Within GGA-PBEsol, C6H12N2O4Sn in C2/c is found to have a calculated minimum direct band gap of 3.747 eV.